First-principles data

monoclinic RbAcCuO₃ (C2/m, monoclinic) / DFT (r2SCAN) / hole eff. mass (b direction): 0.27 m₀ / hole mass along the a-axis: 8.7 m₀
Cs3NpO2Cl4 (C2/c) / r²SCAN+U / net magnetization: 0.20 μB/atom
MnSn2SbO8 (Cmmm) / r²SCAN+U / absolute local spin moment on Mn including SOC: 3.37 μ_B
Cs2Os2OF10 (P2/c) / DFT (r2SCAN) / shortest Os–O bond length: 1.85 Å / shortest Os–F bond length: 1.90 Å / shortest Cs–F bond length: 2.97 Å
tetragonal Cs₃MnBr₇ (P4/mbm, tetragonal) / hybrid DFT (HSE06) / calculated bandgap: 1.12 eV
cubic Fr₂LiGdBr₆ (Fm3̄m, cubic) / r²SCAN+rVV10 / absolute local spin moment on Gd including SOC: 6.94 μ_B / net spin magnetic moment including spin–orbit interaction: 6.97 μB per formula unit
trigonal Au₇Zn₂ (P3̄m1, trigonal) / DFT (r2SCAN) / average volume of gold atoms by Bader partitioning: 18.4 Å^3 / average volume of zinc atoms by Bader partitioning: 11.2 Å^3
hexagonal V₅P₃ (P6₃/mcm, hexagonal) / DFT (r2SCAN) / average volume of vanadium atoms by Bader partitioning: 10.0 Å^3 / average volume of phosphorus atoms by Bader partitioning: 16.5 Å^3
Na2CeGeSe4 (P2/m) / r²SCAN+rVV10 / calculated direct band gap: 0.43 eV
Pd5Pt3 (R-3m) / DFT (r2SCAN) / Pd 4d PDOS per atom integrated over occupied states: 9.2 / centroid of the occupied Pd 4d PDOS (EF = 0): -2.70 eV / Pt 5d PDOS per atom integrated over occupied states: 8.9 / centroid of the occupied Pt 5d PDOS (EF = 0): -3.19 eV
merenskyite (PdTe₂) / hybrid DFT (HSE06) / calculated band gap in the presence of spin-orbit coupling: 0.00 eV; vs lab value: band gap 0 eV (C6, a metal, no gap)
orthorhombic Nb₄Mn₃Fe (Pmmm, orthorhombic) / DFT (r2SCAN) / shortest Nb–Mn bond length: 2.63 Å / shortest Nb–Fe bond length: 2.65 Å